Calculations on the band of the rock of CH3 bonded to C (the highest in wavenumber of 3 such; 4 modes per cell) at the reacting site after the step O-H* + Mo(NtBu)2(NMe2)2 → O-Mo(NtBu)2(NMe2)* + HNMe2 on α-cristobalite SiO2(101) with 4.9 single silanols per nm² (1.6 nm² cell) with rev-vdW-DF2 (remark: not checked against measurements; the product may have lower forms) yield a per-cell infrared absorption intensity for light polarized normal to the surface of 18 km/mol.